Formula; Space group; Case; Method; Remark; Result
layered lithium cobalt oxide; R-3m; T = 300 K; r2SCAN+U; -; "frequency below which phonons contribute 50% of κ_L in 100 nm grains 217 cm⁻¹; frequency below which phonons contribute 90% of κ_L in 100 nm grains 339 cm⁻¹"
Cs2Rb3KI6; C2/m; -; r2SCAN+rVV10; -; "vibrational contribution to the free energy at 50 K 8 meV atom⁻¹; vibrational contribution to the free energy at 100 K -5 meV atom⁻¹; vibrational contribution to the free energy at 200 K -48 meV atom⁻¹; vibrational contribution to the free energy at 298 K -102 meV atom⁻¹; vibrational contribution to the free energy at 600 K -315 meV atom⁻¹; vibrational contribution to the free energy at 1000 K -657 meV atom⁻¹"
Mn2AlCr3Se8; R-3m; at 600 K; r2SCAN meta-GGA; -; "κ_lat (a axis) 4.7 W/mK; lattice thermal conductivity along [010] 4.7 W/mK; lattice thermal conductivity along [001] 4.4 W/mK"
pyrochlore neodymium ruthenate; -; -; r2SCAN meta-GGA; -; "average Nd vibrational frequency ω_av 132 cm⁻¹; average Ru vibrational frequency ω_av 233 cm⁻¹; average O vibrational frequency ω_av 421 cm⁻¹"
MnInCr4S8; F-43m; T = 600 K; r2SCAN meta-GGA; -; "cubic-to-harmonic force ratio in percent at classical thermal displacements 26; % of heat-carrying phonon scattering from 4ph processes 7; percentage contribution of tunneling to thermal conductivity 6"
La2NTeF; I-4m2; -; r2SCAN meta-GGA; -; specific heat c_v at 298 K 0.255 J/g·K
NaScCl4; Pbcn; -; r2SCAN+rVV10 and r2SCAN; -; "dimensionless Fröhlich hole–phonon coupling constant 8.28; average ħω_LO 33 meV"
PbBiVO5; P-1; -; r2SCAN meta-GGA; -; highest polar longitudinal optical phonon frequency 896 cm⁻¹
magnesium pyrovanadate; C2/c; T = 600 K; r2SCAN meta-GGA; -; "phonon thermal conductivity 2.0 W/mK; isotopically pure lattice thermal conductivity 2.0 W/mK; polycrystalline lattice thermal conductivity (100 nm grain size) 1.8 W/mK; thermal diffusivity α (lattice only) 0.72 mm²/s; volumetric specific heat at constant volume 2.79 MJ/(m³ K); specific-heat-weighted anharmonic phonon linewidth in percent of frequency 7.0"
Ca3ZnON2; P4/mmm; conduction electrons; r2SCAN + SOC; The undoped crystal's own electrons and holes change the coefficient by 10 μV/K or more up to 10¹⁹ per cm³ at 900 K, and the second set's often at heavier doping and lower temperature too. Those values hang on the gap, and on giving electrons and holes the same relaxation time. r2SCAN usually makes a gap too narrow. HSE06 gives these bands a gap of 1.47 eV; "thermopower at room temperature for a doping level of 1e+18 cm⁻³ -591 μV K⁻¹; thermopower at room temperature for a doping level of 1e+19 cm⁻³ -394 μV K⁻¹; thermopower at room temperature for a doping level of 1e+20 cm⁻³ -206 μV K⁻¹; thermopower at room temperature for a doping level of 1e+21 cm⁻³ -59 μV K⁻¹"
LaIr2Si2; P4/nmm; -; r2SCAN meta-GGA; -; energy below which phonons contribute half of the electrical resistivity at 77 K 9.7 meV
tungsten sulfoselenide; P-3m1; -; r2SCAN+rVV10; -; "average linear thermal expansion coefficient at 1000 K 7.8 10⁻⁶/K; average linear thermal expansion coefficient at 1300 K 7.9 10⁻⁶/K"